Computed values

[DD-PBE0 on HSE06 geometries] wurtzite AlN in P6_3mc, hexagonal, calcium substitutional on aluminum next to a germanium substitutional on aluminum, charge +1, spin 1/2, about C1 symmetry, nucleus: Al with 4 N at 1.86 to 1.90 Å, 1.9 Å from the atom with the most spin, the lower in isotropic coupling's size of 2 such (remark: the isotropic part lacks core polarization): ²⁷Al Fermi contact coupling A_iso = -27.3 MHz, ²⁷Al anisotropic hyperfine constant b (A∥ = a + 2b) = 0.81 MHz